According to B3LYP-D4/C-PCM, the first intermediate in the aqueous cleavage of the Hf-N bond of HfF3-NHHf(OH)3 (a cluster model of the oxidised surface of a nitride of Hf) by H2O2 (keeping its O-O bond) (3 further explicit waters, etchant at 1 mol/L, a path on which the metal first binds the new group; at this point: with the bond whole and a new group other than water on the metal) has a Hf–N_LG distance (LG: leaving group) of 2.289 angstrom.